DFT results

At the r²SCAN level, SrIrCuAl5 in Imm2, orthorhombic shows a Sr-4d N(E_F) per eV per Sr atom of 0.25, an Ir-5d N(E_F) per eV per Ir atom of 0.35, a Cu-3d N(E_F) per eV per Cu atom of 0.051 and an Al-3p N(E_F) per eV per Al atom of 0.22.
At the r²SCAN level, HfTaNb6 in Amm2, orthorhombic shows a Hf-5d N(E_F) per eV per Hf atom of 1.15, a Ta-5d N(E_F) per eV per Ta atom of 1.11 and a Nb-4d N(E_F) per eV per Nb atom of 1.15.
According to r2SCAN+U, Sr6Ca2MnFe7O24 in Cmm2, orthorhombic has a Sr-4d N(E_F) per eV per Sr atom of 0.002, a Ca-3d N(E_F) per eV per Ca atom of 0.002, a Mn-3d N(E_F) per eV per Mn atom of 0.056, a Fe-3d N(E_F) per eV per Fe atom of 0.10 and an O-2p N(E_F) per eV per O atom of 0.14.
At the r²SCAN level, Ca2Au7Zn12 in P-6, hexagonal shows a Ca-3d N(E_F) per eV per Ca atom of 0.41, an Au-5d N(E_F) per eV per Au atom of 0.058 and a Zn-3d N(E_F) per eV per Zn atom of 0.006.
At the r2SCAN+U level, Pu2HBr3 in C2/m, monoclinic shows a Pu-6d N(E_F) per eV per Pu atom of 0.061, a Pu-5f N(E_F) per eV per Pu atom of 2.07, a H-1s N(E_F) per eV per H atom of 0.002 and a Br-4p N(E_F) per eV per Br atom of 0.026.
At the r²SCAN level, V2Pd9Sn in P4/mmm, tetragonal shows a V-3d N(E_F) per eV per V atom of 1.00, a Pd-4d N(E_F) per eV per Pd atom of 0.21, a Sn-5s N(E_F) per eV per Sn atom of 0.038 and a Sn-5p N(E_F) per eV per Sn atom of 0.26.
According to r²SCAN, Zr3GaO in Cmcm has a Zr-4d N(E_F) per eV per Zr atom of 0.67, a Ga-4s N(E_F) per eV per Ga atom of 0.014, a Ga-4p N(E_F) per eV per Ga atom of 0.17 and an O-2p N(E_F) per eV per O atom of 0.043.
At the r²SCAN level, PtAlTeO6 in P42nm, tetragonal shows a Pt-5d N(E_F) per eV per Pt atom of 0.45, an Al-3p N(E_F) per eV per Al atom of 0.041, a Te-5s N(E_F) per eV per Te atom of 0.47, a Te-5p N(E_F) per eV per Te atom of 0.030 and an O-2p N(E_F) per eV per O atom of 0.18.
According to r²SCAN, Ca2InGa2 in Cmmm, orthorhombic has a Ca-3d N(E_F) per eV per Ca atom of 0.34, an In-5s N(E_F) per eV per In atom of 0.040, an In-5p N(E_F) per eV per In atom of 0.42, a Ga-4s N(E_F) per eV per Ga atom of 0.028 and a Ga-4p N(E_F) per eV per Ga atom of 0.38.
At the r²SCAN level, Sc3Ni2Zn in P4/mmm, tetragonal shows a Sc-3d N(E_F) per eV per Sc atom of 0.59, a Ni-3d N(E_F) per eV per Ni atom of 0.43 and a Zn-3d N(E_F) per eV per Zn atom of 0.012.
At the r²SCAN level, YCo3Zn2 in P6/mmm, hexagonal shows an Y-4d N(E_F) per eV per Y atom of 0.43, a Co-3d N(E_F) per eV per Co atom of 0.30 and a Zn-3d N(E_F) per eV per Zn atom of 0.008.
At the r²SCAN level, Pt3Ag2 in R-3m, rhombohedral shows a Pt-5d N(E_F) per eV per Pt atom of 1.02 and an Ag-4d N(E_F) per eV per Ag atom of 0.10.